* AlCdCl4 (P-1, No. 2), two-dimensional structure, 1 layer: LDA (remark: doubtful) mh* (harmonic average over directions) 4.547 m_e
* SnHfSe2Te2 (C2/m, No. 12), (100)-oriented surface, 12.5 Å film: HSE06 theoretical bandgap 0.00 eV
* AuSb2F12 (P-1, No. 2): r²SCAN+D3(BJ) formation energy per atom -2.15 eV/atom
* Al3Ag4 (Cm, No. 8), (010)-oriented surface, 5.9 Å film: r²SCAN+D3(BJ) electronic DOS in a window of about ±0.2 eV centered on the Fermi energy 0.322 states/eV per atom
* ZrKF5 (Immm, No. 71): PBEsol theoretical largest Eg near the Fermi energy 6.140 eV, theoretical HOMO-LUMO gap 6.140 eV
* ZrTi3Zn8 (P3m1), neutral Zn vacancy (site 1 of 4), 36-atom cell: r2SCAN mean radial shift ⟨Δr⟩ of the defect's first neighbours (negative if inward) -0.101 Å, greatest distance moved by any host atom 0.104 Å
* FrNa2LiCu2P2 (C2/m): PET-MAD-S 1.6 (machine-learned potential) (remark: doubtful: the cell and its end members may not have kept one structure) enthalpy of mixing ΔH_mix from the R-3m end members FrNa2Cu3P2 and FrNa2Li3P2 -28.48 meV atom⁻¹
* AuIrLa3 (Cmcm, No. 63), neutral point defect Ir(La) (4-fold site), 30-atom cell, from the pure elements: PBEsol formation enthalpy 2.58 eV